Calculated properties

Ba₂FeScO₆ (No. 225) by r²SCAN+U -> ΔE to next VB (same spin) 0.00 eV